r2SCAN meta-GGA predicts that CsCl-type RuSi (Pm-3m) (T/K = 600) has a cubic anharmonic force as a percentage of the harmonic force at classical thermal displacements of 21, a Γ_4ph as a percentage of Γ_total for heat-carrying phonons of 11 and a 100 × κ_C/(κ_P + κ_C) of 2. r2SCAN meta-GGA gives TmWO4Br (P-1) a ν of the strongest IR band of 736 cm⁻¹, an infrared intensity I_IR of the strongest IR-active phonon of 1249 km/mol, a combined IR intensity of all vibrational modes of 5075 km/mol and a highest infrared-active longitudinal optical mode frequency of 1005 cm⁻¹.